Relaxed structures from a DFT study of Al on C's site next to interstitial C in C (Fd-3m)

They can include metastable forms, forms that only their symmetry keeps from distorting, and reference structures, such as a clean host or a free molecule. Many lattices were held, and may come from another functional. Learned potentials proposed many of the starting structures, and made any amorphous part.

A supercell with the defect (1 Al and 216 C atoms, charge -2, net moment 1 μB), relaxed in HSE06:
217
Lattice="0 0 10.6793 0 -10.6793 0 10.6793 0 0" pbc="T T T"
C 0.442 -10.236 0.438
C 4.01 -10.249 0.422
C 7.568 -10.236 0.443
C 2.222 -8.489 0.41
C 5.794 -8.458 0.434
C 9.345 -8.453 0.446
C 0.453 -6.677 0.447
C 4.034 -6.674 0.415
C 7.563 -6.676 0.444
C 2.226 -4.901 0.445
C 5.786 -4.896 0.445
C 9.334 -4.903 0.434
C 0.45 -3.101 0.428
C 4.005 -3.114 0.444
C 7.567 -3.117 0.445
C 2.227 -1.324 0.426
C 5.79 -1.339 0.442
C 9.343 -1.336 0.444
C 3.123 -9.386 1.297
C 6.681 -9.347 1.328
C 10.233 -9.347 1.333
C 1.359 -7.602 1.303
C 4.905 -7.584 1.319
C 8.457 -7.564 1.336
C 3.145 -5.813 1.305
C 6.67 -5.789 1.338
C 10.231 -5.769 1.332
C 1.325 -3.982 1.32
C 4.894 -4.007 1.342
C 8.451 -4.006 1.335
C 3.115 -2.193 1.308
C 6.68 -2.227 1.332
C 10.231 -2.223 1.331
C 1.331 -0.447 1.321
C 4.905 -0.445 1.321
C 8.455 -0.447 1.332
C 2.368 -6.835 2.086
C 2.223 -10.252 2.206
C 5.805 -10.251 2.215
C 9.338 -10.236 2.222
C 4.041 -8.551 2.172
C 0.445 -8.467 2.224
C 7.564 -8.457 2.222
C 5.775 -6.682 2.229
C 9.347 -6.677 2.232
C 3.99 -4.888 2.239
C 7.561 -4.898 2.227
C 0.384 -4.816 2.163
C 5.791 -3.108 2.225
C 9.328 -3.101 2.23
C 2.227 -3.045 2.185
C 0.435 -1.322 2.215
C 4.017 -1.317 2.21
C 7.566 -1.335 2.223
C 3.17 -7.716 3.014
C 1.323 -9.379 3.103
C 4.922 -9.386 3.096
C 8.438 -9.359 3.115
C 6.674 -7.573 3.115
C 10.202 -7.603 3.138
C 4.857 -5.809 3.14
C 8.454 -5.787 3.117
C 6.668 -4.008 3.118
C 10.22 -3.982 3.104
C 3.152 -3.819 3.082
C 1.324 -2.189 3.103
C 4.935 -2.172 3.108
C 8.444 -2.22 3.112
C 3.119 -0.443 3.105
C 6.691 -0.443 3.11
C 10.221 -0.447 3.11
Al 1.531 -5.813 3.311
C 4.025 -6.89 3.94
C 0.427 -10.252 4.002
C 4.014 -10.248 3.998
C 7.567 -10.244 4.004
C 2.206 -8.527 3.986
C 5.811 -8.496 4.002
C 9.31 -8.489 4.001
C 7.558 -6.676 4.006
C 5.769 -4.89 4.023
C 9.345 -4.901 4.006
C 7.566 -3.114 4.007
C 0.406 -3.045 4.006
C 4.067 -3.008 3.988
C 2.223 -1.315 4.003
C 5.814 -1.309 4.001
C 9.326 -1.324 4.006
C 0.306 -6.836 4.148
C 2.31 -4.387 4.087
C 2.913 -6.384 4.694
C 3.111 -9.376 4.891
C 6.688 -9.362 4.893
C 10.197 -9.387 4.903
C 4.923 -7.638 4.879
C 8.441 -7.57 4.899
C 6.664 -5.784 4.895
C 10.205 -5.814 4.924
C 3.155 -5.106 4.934
C 8.456 -4.009 4.895
C 4.959 -3.902 4.911
C 1.303 -3.821 4.93
C 3.127 -2.17 4.907
C 6.702 -2.198 4.899
C 10.208 -2.194 4.894
C 1.325 -0.444 4.898
C 4.909 -0.438 4.896
C 8.447 -0.446 4.897
C 1.234 -7.717 4.95
C 2.219 -10.249 5.794
C 5.795 -10.238 5.788
C 9.322 -10.25 5.789
C 0.393 -8.552 5.821
C 4.01 -8.497 5.79
C 7.556 -8.455 5.786
C 2.16 -6.891 5.806
C 5.764 -6.674 5.766
C 9.315 -6.674 5.814
C 0.46 -4.889 5.769
C 7.56 -4.894 5.788
C 5.83 -3.059 5.791
C 9.344 -3.114 5.784
C 2.209 -3.009 5.846
C 0.43 -1.317 5.797
C 4.016 -1.307 5.796
C 7.576 -1.328 5.787
C 4.089 -4.681 5.868
C 1.361 -5.81 6.637
C 1.317 -9.387 6.702
C 4.899 -9.361 6.679
C 8.446 -9.345 6.678
C 3.1 -7.638 6.703
C 6.661 -7.56 6.671
C 10.218 -7.585 6.685
C 4.877 -5.756 6.657
C 8.438 -5.788 6.689
C 6.682 -3.992 6.676
C 10.243 -4.008 6.673
C 3.132 -3.903 6.739
C 1.329 -2.173 6.714
C 4.909 -2.194 6.688
C 8.458 -2.227 6.678
C 3.117 -0.438 6.688
C 6.683 -0.443 6.679
C 10.22 -0.445 6.685
C 3.987 -6.674 7.543
C 2.244 -4.89 7.548
C 0.436 -10.251 7.584
C 4.008 -10.238 7.574
C 7.564 -10.232 7.568
C 2.222 -8.497 7.592
C 5.781 -8.454 7.56
C 9.334 -8.458 7.574
C 0.449 -6.682 7.555
C 7.552 -6.672 7.569
C 5.784 -4.888 7.563
C 9.345 -4.896 7.565
C 0.446 -3.109 7.57
C 4.011 -3.059 7.609
C 7.57 -3.114 7.569
C 2.222 -1.31 7.593
C 5.794 -1.323 7.573
C 9.342 -1.339 7.57
C 4.891 -7.56 8.44
C 3.116 -5.784 8.444
C 10.238 -5.789 8.449
C 1.339 -4.008 8.447
C 3.113 -9.362 8.468
C 6.674 -9.342 8.454
C 10.228 -9.347 8.461
C 1.336 -7.574 8.454
C 8.448 -7.566 8.457
C 6.671 -5.781 8.451
C 4.897 -3.992 8.462
C 8.457 -4.005 8.456
C 3.119 -2.198 8.481
C 6.679 -2.224 8.458
C 10.232 -2.227 8.459
C 1.33 -0.443 8.47
C 4.9 -0.443 8.462
C 8.454 -0.446 8.457
C 2.224 -10.244 9.347
C 5.788 -10.232 9.343
C 9.342 -10.236 9.348
C 0.442 -8.457 9.344
C 4.006 -8.455 9.336
C 7.565 -8.454 9.344
C 2.226 -6.676 9.337
C 5.789 -6.672 9.332
C 9.344 -6.676 9.343
C 0.448 -4.898 9.34
C 4.009 -4.894 9.339
C 7.562 -4.896 9.341
C 2.228 -3.114 9.345
C 5.79 -3.114 9.349
C 9.345 -3.117 9.346
C 0.444 -1.335 9.345
C 7.567 -1.335 9.346
C 4.008 -1.328 9.356
C 1.335 -9.359 10.218
C 4.899 -9.344 10.225
C 8.455 -9.344 10.235
C 3.12 -7.57 10.22
C 6.677 -7.565 10.228
C 10.236 -7.564 10.236
C 1.337 -5.787 10.233
C 4.91 -5.788 10.218
C 8.448 -5.784 10.227
C 3.116 -4.009 10.235
C 6.677 -4.005 10.236
C 10.235 -4.006 10.23
C 1.332 -2.22 10.224
C 4.899 -2.226 10.237
C 8.456 -2.227 10.235
C 3.118 -0.446 10.226
C 6.678 -0.446 10.233
C 10.232 -0.447 10.234
